First-principles data

According to DD-PBE0 on HSE06 geometries, the Ge_La–Ge_La pair in A-type La2O3 (charge -1, spin 1/2, about C1 symmetry, nucleus: Ge with 3 O at 1.93 to 1.97 Å, part of the defect, 4.18 Å from the atom with the most spin) (remark: this charge is never the stable one; the isotropic part lacks core polarization) has an isotropic ⁷³Ge hyperfine coupling a of -0.28 MHz and an axial ⁷³Ge hyperfine coupling b (A∥ = a + 2b) of -0.04 MHz.